Calculated properties

Within DFT-LDA, wurtzite BeO (P63mc) (+1.5% biaxial strain in the (11-20) plane, other dimensions held) is found to have a calculated direct band gap of 7.382 eV. In the lab, unstrained BeO (P63mc) shows a band gap of 10.4 eV.